A neutral Nb antisite on the Ti site in trigonal TiNb5Al2C4 (P-3m1, no. 164) (simulation box of 48 atoms) was studied in r2SCAN meta-GGA, where its mean outward shift of the defect site's first shell of neighbours equals 0.023 Å and its largest shift of a host atom equals 0.024 Å.
Within DFT (PBEsol), a neutral missing Cu atom in cubic Cu3AsS4 (P-43m, no. 215) (simulation box of 32 atoms) is found to have a mean outward shift of the defect site's first shell of neighbours of -0.057 Å and a largest shift of a host atom of 0.125 Å.
Within r2SCAN meta-GGA, a neutral Cu vacancy in MgYNiCu (F-43m) (32-atom cell) is found to have a mean outward shift of the defect site's first shell of neighbours of -0.022 Å and a largest shift of a host atom of 0.153 Å.
Within HSE06 hybrid DFT, a neutral missing Se atom (site 2 of 5) in triclinic Pb5SnSSe5 (P1, no. 1) (simulation box of 36 atoms) is found to have a mean outward shift of the defect site's first shell of neighbours of -0.103 Å and a largest shift of a host atom of 0.362 Å.
A neutral S vacancy (site 4 of 4) in CdHgSSe (Cm) (32-atom cell) was studied in HSE06 hybrid DFT, where its mean outward shift of the defect site's first shell of neighbours equals -0.127 Å and its largest shift of a host atom equals 0.815 Å.
A neutral Pt vacancy (6-fold site) in MnPt3O6 (Cmmm) (30-atom cell) was studied in r2SCAN meta-GGA (remark: not the ground state), where its mean outward shift of the defect site's first shell of neighbours equals 0.271 Å and its largest shift of a host atom equals 0.467 Å.
Within r2SCAN meta-GGA, a neutral missing O atom (2-fold site) in orthorhombic PbVO3Cl (Pnma, no. 62) (simulation box of 48 atoms) is found to have a mean outward shift of the defect site's first shell of neighbours of 0.270 Å and a largest shift of a host atom of 1.175 Å.
A neutral S antisite on the Ge site in orthorhombic AgRhGeS4 (Imma, no. 74) (simulation box of 28 atoms) was studied in r2SCAN meta-GGA, where its mean outward shift of the defect site's first shell of neighbours equals 0.024 Å and its largest shift of a host atom equals 0.048 Å.
Within r2SCAN meta-GGA, a neutral Hf antisite on the La site in rhombohedral LaHfP2 (R-3m, no. 166) (simulation box of 28 atoms) is found to have a mean outward shift of the defect site's first shell of neighbours of -0.157 Å and a largest shift of a host atom of 0.161 Å.
A neutral missing Zn atom in tetragonal MgNbZn2 (P4/mmm, no. 123) (simulation box of 32 atoms) was studied in r2SCAN meta-GGA, where its mean outward shift of the defect site's first shell of neighbours equals -0.031 Å and its largest shift of a host atom equals 0.116 Å.
A neutral missing Hg atom (site 2 of 3) in orthorhombic Hg3Zn3Se2Te4 (Pmm2, no. 25) (simulation box of 24 atoms) was studied in r2SCAN meta-GGA, where its mean outward shift of the defect site's first shell of neighbours equals -0.423 Å and its largest shift of a host atom equals 1.095 Å.
A neutral La-on-Tl antisite (site 1 of 2) in RbLaTl2I6 (R3) (30-atom cell) was studied in r2SCAN meta-GGA, where its mean outward shift of the defect site's first shell of neighbours equals -0.227 Å and its largest shift of a host atom equals 0.478 Å.
Within HSE06 hybrid DFT, a neutral Se-on-S antisite (next to 4 Mg) in Mg3Cd3S2Se4 (P3m1) (36-atom cell) is found to have a mean outward shift of the defect site's first shell of neighbours of 0.094 Å and a largest shift of a host atom of 0.096 Å.
Within r2SCAN meta-GGA, a neutral missing Ga atom (site 2 of 4) in orthorhombic Ga4N3As (Pmn21, no. 31) (simulation box of 32 atoms) is found to have a mean outward shift of the defect site's first shell of neighbours of 0.189 Å and a largest shift of a host atom of 0.298 Å.
Within r2SCAN+D3(BJ), a neutral missing Sn atom (next to 2 S and 4 Se) in monoclinic ordered SnS0.75Se0.75Te0.5 (Pm, no. 6) (simulation box of 24 atoms) is found to have a mean outward shift of the defect site's first shell of neighbours of -0.067 Å and a largest shift of a host atom of 1.347 Å.
Within r2SCAN+D3(BJ), a neutral missing S atom (site 5 of 8) in monoclinic Hf2ZrNbS8 (Pm, no. 6) (simulation box of 24 atoms) is found to have a mean outward shift of the defect site's first shell of neighbours of 0.059 Å and a largest shift of a host atom of 0.094 Å.
Within HSE06 hybrid DFT, a neutral missing Mn atom in tetragonal CsMnF4 (P4/n, no. 85) (simulation box of 24 atoms) is found to have a mean outward shift of the defect site's first shell of neighbours of 0.466 Å and a largest shift of a host atom of 0.501 Å.
Within r2SCAN meta-GGA, a neutral Ca-on-Pt antisite in CaPt4P2 (P42/mnm) (28-atom cell) is found to have a mean outward shift of the defect site's first shell of neighbours of 0.108 Å and a largest shift of a host atom of 0.430 Å.
A neutral Ag antisite on the Se site in orthorhombic SrScAgSeTe2 (Cmcm, no. 63) (simulation box of 36 atoms) was studied in r2SCAN meta-GGA, where its mean outward shift of the defect site's first shell of neighbours equals -0.005 Å and its largest shift of a host atom equals 0.713 Å.
A neutral missing In atom (site 2 of 3) in rhombohedral ordered In0.375Ga0.625P0.75As0.25 (R3m, no. 160) (simulation box of 48 atoms) was studied in r2SCAN meta-GGA, where its mean outward shift of the defect site's first shell of neighbours equals -0.238 Å and its largest shift of a host atom equals 0.343 Å.
A neutral S vacancy (site 2 of 2) in Y8As3PS4 (R-3m) (32-atom cell) was studied in r2SCAN meta-GGA, where its mean outward shift of the defect site's first shell of neighbours equals 0.003 Å and its largest shift of a host atom equals 0.032 Å.
Within r2SCAN meta-GGA, a neutral Au vacancy in YAuSi (P63mc) (24-atom cell) is found to have a mean outward shift of the defect site's first shell of neighbours of -0.097 Å and a largest shift of a host atom of 0.109 Å.
A neutral missing Sb atom in hexagonal Sc4GaC2Sb (P-6m2, no. 187) (simulation box of 32 atoms) was studied in r2SCAN meta-GGA, where its mean outward shift of the defect site's first shell of neighbours equals 0.008 Å and its largest shift of a host atom equals 0.215 Å.
Within r2SCAN meta-GGA, a neutral Al-on-Ca antisite in CaAgAl6 (P4/mmm) (32-atom cell) is found to have a mean outward shift of the defect site's first shell of neighbours of -0.043 Å and a largest shift of a host atom of 0.153 Å.